Simulation summary

r2SCAN+U+rVV10 shifted to the HSE06 gap gives V$_6$O$_5$F$_{19}$ in P1 a n$_∞$ of 1.82, an ε$_{inf}$ of 3.29, a refractive index at a wavelength of 589 nm of 1.86, a Δn (long-wavelength limit) of 0.180, a birefringence (λ = 589 nm) of 0.195 and an Abbe number of 27. r2SCAN gives intermetallic PtAg$_2$Zn$_5$ in I4/mmm an unscreened Drude plasma energy of 7.59 eV, a lowest principal unscreened plasma frequency of 6.87 eV, a lowest-energy plasmon of 11.31 eV, a −ε$_1$/ε$_2$ at 633 nm of 1.0, a solar absorptance α$_s$ (opaque) of 23 % and a luminous transmittance of a 10 nm thick film of 33 %.